Computed values

compound	symmetry	lab value	functional	result
barium tin sulfide (BaSnS2)	P21/c	density 4.65 g/cm³ (monoclinic, calculated from X-ray cell)	r2SCAN+rVV10	density ρ 4.55 g/cm3; decomposition energy (negative if stable) 36 meV/atom; crystal binding energy relative to isolated atoms 4.46 eV per atom
Y4O5Cl2	R-3m	-	r2SCAN+D4	ε(0) 11.0
thorium cobalt boride (ThCo2B2)	I4/mmm	-	PBEsol	density ρ 10.05 g/cm3; Fermi-level density of states 0.34 per eV per atom
CsPb2Nb3O10	P4/mmm	-	r2SCAN	calculated E_g 1.84 eV
delta-zirconium(II) hydride	-	ZrH2 (I4/mmm): formation enthalpy -38.9 kcal/mol (298 K, oxygen combustion calorimetry)	r2SCAN	formation enthalpy -0.62 eV per atom
bismuth orthoborate	R3	-	HSE06, of the electrons alone, at long wavelengths	birefringence Δn 0.080; refractive index 1.952
ZnTi2C MAX phase	-	-	r2SCAN	average volume per atom 13.7 Å^3/atom
nickel platinum zinc hydride (Ni2Pt3ZnH2)	P4/mmm	-	PBE	average volume per atom 10.9 Å^3/atom